DFT results

Cs<sub>2</sub>CdH<sub>4</sub> in Pnma, orthorhombic; r²SCAN shifted to the HSE06 gap; n(0) 1.76; high-frequency dielectric constant 3.09; refractive index n (λ = 589 nm) 1.81; static electronic birefringence 0.004; birefringence value (Δn) at λ = 589 nm 0.004; Abbe's number 22
Rb2NaRhH6 in P-3m1; r²SCAN shifted to the HSE06 gap; n(0) 1.69; high-frequency dielectric constant 2.84; refractive index n (λ = 589 nm) 1.73; static electronic birefringence 0.012; birefringence value (Δn) at λ = 589 nm 0.016; Abbe's number 24
Ag<sub>2</sub>Hf(BO<sub>3</sub>)<sub>2</sub> in C2/m, monoclinic; r²SCAN shifted to the HSE06 gap; n(0) 1.91; high-frequency dielectric constant 3.66; refractive index n (λ = 589 nm) 1.95; static electronic birefringence 0.097; birefringence value (Δn) at λ = 589 nm 0.106; Abbe's number 36
CaY<sub>2</sub>O<sub>4</sub> in Cmcm, orthorhombic; r²SCAN shifted to the HSE06 gap; n(0) 1.90; high-frequency dielectric constant 3.62; refractive index n (λ = 589 nm) 1.93; static electronic birefringence 0.062; birefringence value (Δn) at λ = 589 nm 0.067; Abbe's number 43
Cu<sub>3</sub>Mn(SeO<sub>3</sub>)<sub>4</sub> in P-1, triclinic; r²SCAN+U shifted to the HSE06 gap; n(0) 2.15; high-frequency dielectric constant 4.64; refractive index n (λ = 589 nm) 2.42; static electronic birefringence 0.142; birefringence value (Δn) at λ = 589 nm 0.210; optical absorption edge at 1 μm⁻¹ (direct transitions only) 2.07 eV
Bi<sub>3</sub>InSe<sub>6</sub> in R3m, rhombohedral; r²SCAN shifted to the HSE06 gap with spin–orbit coupling; n(0) 4.26; high-frequency dielectric constant 18.2; refractive index n (λ = 589 nm) 5.16; static electronic birefringence 0.249; birefringence value (Δn) at λ = 589 nm 0.116; optical absorption edge at 1 μm⁻¹ (direct transitions only) 0.51 eV
Na<sub>3</sub>Al<sub>2</sub>As<sub>3</sub> in Cmcm, orthorhombic; r²SCAN shifted to the HSE06 gap; n(0) 2.72; high-frequency dielectric constant 7.40; refractive index n (λ = 589 nm) 3.12; static electronic birefringence 0.231; birefringence value (Δn) at λ = 589 nm 0.368; optical absorption edge at 1 μm⁻¹ (direct transitions only) 2.26 eV
Li<sub>3</sub>CoMn<sub>2</sub>O<sub>6</sub> in C2, monoclinic; r²SCAN+U shifted to the HSE06 gap; n(0) 2.16; high-frequency dielectric constant 4.68; refractive index n (λ = 589 nm) 2.28; static electronic birefringence 0.203; birefringence value (Δn) at λ = 589 nm 0.226; optical absorption edge at 1 μm⁻¹ (direct transitions only) 2.73 eV
CsTlAg<sub>2</sub>I<sub>4</sub> in I222, orthorhombic; r²SCAN+rVV10 shifted to the HSE06 gap; n(0) 2.13; high-frequency dielectric constant 4.52; refractive index n (λ = 589 nm) 2.24; static electronic birefringence 0.139; birefringence value (Δn) at λ = 589 nm 0.156; Abbe's number 13
Ca<sub>2</sub>CdSbP in Cmc2<sub>1</sub>, orthorhombic; r²SCAN+rVV10 shifted to the HSE06 gap; n(0) 3.10; high-frequency dielectric constant 9.62; refractive index n (λ = 589 nm) 3.73; static electronic birefringence 0.154; birefringence value (Δn) at λ = 589 nm 0.364; optical absorption edge at 1 μm⁻¹ (direct transitions only) 1.74 eV
Bi<sub>2</sub>OS<sub>2</sub> in P4/nmm, tetragonal; r²SCAN shifted to the HSE06 gap with spin–orbit coupling; n(0) 4.12; high-frequency dielectric constant 17.0; refractive index n (λ = 589 nm) 4.25; static electronic birefringence 1.439; birefringence value (Δn) at λ = 589 nm 1.204; optical absorption edge at 1 μm⁻¹ (direct transitions only) 0.69 eV
C<sub>11</sub>H<sub>10</sub>N<sub>2</sub>O<sub>4</sub> in P-1, triclinic; r²SCAN+rVV10 shifted to the HSE06 gap; n(0) 1.76; high-frequency dielectric constant 3.10; refractive index n (λ = 589 nm) 1.82; static electronic birefringence 0.443; birefringence value (Δn) at λ = 589 nm 0.533; Abbe's number 16
InGa<sub>2</sub>NpCl<sub>6</sub> in R3, rhombohedral; r²SCAN+rVV10 shifted to the HSE06 gap; n(0) 1.98; high-frequency dielectric constant 3.93; refractive index n (λ = 589 nm) 2.05; static electronic birefringence 0.045; birefringence value (Δn) at λ = 589 nm 0.063; Abbe's number 21
CuAl<sub>2</sub>(SeO<sub>3</sub>)<sub>4</sub> in P2<sub>1</sub>/c, monoclinic; r²SCAN+rVV10 shifted to the HSE06 gap; n(0) 1.79; high-frequency dielectric constant 3.21; refractive index n (λ = 589 nm) 1.82; static electronic birefringence 0.033; birefringence value (Δn) at λ = 589 nm 0.038; Abbe's number 46
Bi<sub>3</sub>AlSe<sub>6</sub> in Cmc2<sub>1</sub>, orthorhombic; r²SCAN+rVV10 shifted to the HSE06 gap; n(0) 3.64; high-frequency dielectric constant 13.3; refractive index n (λ = 589 nm) 5.13; static electronic birefringence 0.160; birefringence value (Δn) at λ = 589 nm 0.562; optical absorption edge at 1 μm⁻¹ (direct transitions only) 1.90 eV
NpPO<sub>4</sub> in P2<sub>1</sub>/c, monoclinic; r²SCAN shifted to the HSE06 gap; n(0) 1.82; high-frequency dielectric constant 3.33; refractive index n (λ = 589 nm) 1.85; static electronic birefringence 0.027; birefringence value (Δn) at λ = 589 nm 0.028; Abbe's number 51
NaPaI<sub>4</sub> in C2/m, monoclinic; r²SCAN+rVV10 shifted to the HSE06 gap; n(0) 2.34; high-frequency dielectric constant 5.47; refractive index n (λ = 589 nm) 2.48; static electronic birefringence 0.569; birefringence value (Δn) at λ = 589 nm 0.716; optical absorption edge at 1 μm⁻¹ (direct transitions only) 1.08 eV
Fr<sub>2</sub>Ag<sub>2</sub>ZrTe<sub>4</sub> in C222, orthorhombic; r²SCAN+rVV10 shifted to the HSE06 gap; n(0) 2.50; high-frequency dielectric constant 6.26; refractive index n (λ = 589 nm) 2.80; static electronic birefringence 0.046; birefringence value (Δn) at λ = 589 nm 0.067; optical absorption edge at 1 μm⁻¹ (direct transitions only) 2.55 eV
LaZnInSe<sub>3</sub> in P2<sub>1</sub>/m, monoclinic; r²SCAN+rVV10 shifted to the HSE06 gap; n(0) 2.83; high-frequency dielectric constant 8.00; refractive index n (λ = 589 nm) 3.20; static electronic birefringence 0.100; birefringence value (Δn) at λ = 589 nm 0.223; optical absorption edge at 1 μm⁻¹ (direct transitions only) 2.28 eV
MnPuO<sub>4</sub>(OH)<sub>2</sub> in Cm, monoclinic; r²SCAN shifted to the HSE06 gap; n(0) 2.52; high-frequency dielectric constant 6.35; refractive index n (λ = 589 nm) 2.94; static electronic birefringence 0.100; birefringence value (Δn) at λ = 589 nm 0.289; optical absorption edge at 1 μm⁻¹ (direct transitions only) 1.94 eV
Cs<sub>2</sub>AlF<sub>5</sub> (cesium pentafluoroaluminate) in Pmn2<sub>1</sub>, orthorhombic; r²SCAN shifted to the HSE06 gap; n(0) 1.46; high-frequency dielectric constant 2.12; refractive index n (λ = 589 nm) 1.46; static electronic birefringence 0.001; birefringence value (Δn) at λ = 589 nm 0.001; Abbe's number 96
Na2BiSbS4 in P2/m; r²SCAN shifted to the HSE06 gap; n(0) 2.97; high-frequency dielectric constant 8.81; refractive index n (λ = 589 nm) 3.44; static electronic birefringence 0.269; birefringence value (Δn) at λ = 589 nm 0.411; optical absorption edge at 1 μm⁻¹ (direct transitions only) 2.20 eV
CsH2PO2 in Pnma; r²SCAN shifted to the HSE06 gap; n(0) 1.54; high-frequency dielectric constant 2.38; refractive index n (λ = 589 nm) 1.56; static electronic birefringence 0.040; birefringence value (Δn) at λ = 589 nm 0.041; Abbe's number 58
Li3Mg(CO3)(PO4) in P21; r²SCAN shifted to the HSE06 gap; n(0) 1.57; high-frequency dielectric constant 2.46; refractive index n (λ = 589 nm) 1.58; static electronic birefringence 0.083; birefringence value (Δn) at λ = 589 nm 0.087; Abbe's number 76